| crystal | symmetry | case | method | remark | work function [eV] |
|---|---|---|---|---|---|
| ZrCoH$_3$ (zirconium cobalt hydride) | No. 63 | (100) surface plane, 5.3 Å film | DFT (PBE) | - | 3.6 |
| TiSSe | No. 156 | isolated sheet, 4 layers | PBE+D3(BJ) | doubtful | 5.5 |
| RbSmTe$_2$ (11-20) surface | No. 166 | 4.6 Å film | DFT (PBEsol) | - | 4.6 |
| fluorite-type platinum dialuminide (111) surface | No. 225 | 10.2 Å film | DFT (PBEsol) | - | 4.3 |